formula, symmetry, case, method, remark, "295 K resistivity of a square nanowire, 5 nm × 5 nm cross-section [μΩ·cm]", "295 K resistivity of a square nanowire, 10 nm × 10 nm cross-section [μΩ·cm]", "295 K resistivity of a square nanowire, 20 nm × 20 nm cross-section [μΩ·cm]", "295 K resistivity of a square nanowire, 50 nm × 50 nm cross-section [μΩ·cm]"
LuAlSi, No. 63, "single-crystalline, specularity parameter p = 0, average over crystal orientations", PBEsol + a Boltzmann size-effect model, not checked against measurements; its bulk resistivity comes from a calculation that missed its lab check, 59.9, 38.5, 27.7, 21.2